First-principles data

compound & case & method & result \\
\hline
diamond (C) & N$_\text{C}$–Sn$_\text{C}$, charge 0, spin 1/2, about Cs symmetry, nucleus: C with 4 C at 1.53 to 1.55 Å, 2.34 Å from the atom with the most spin, mean of 2 alike & HSE06 & ¹³C Fermi contact term a 41.2 MHz; dipolar ¹³C hyperfine coupling constant T (A∥ = a$_{iso}$ + 2T) 3.66 MHz; Voronoi spin population of the atom 0.034 electrons; s contribution to the site's PAW-sphere spin magnetisation 0.006 electrons; p-orbital spin population in the atom's PAW sphere 0.017 electrons \\
4H-SiC & Ag$_\text{Si}$ defect, 4H polytype, charge +1, spin 1, on the hexagonal site of Si, about C1 symmetry, nucleus: C with 3 Si at 1.85 to 1.86 Å and 1 Ag at 2.15 Å, with the most spin, mean of 2 alike & PBEsol on HSE06 geometries & ¹³C Fermi contact term a 15.0 MHz; dipolar ¹³C hyperfine coupling constant T (A∥ = a$_{iso}$ + 2T) 15.8 MHz; Voronoi spin population of the atom 0.360 electrons \\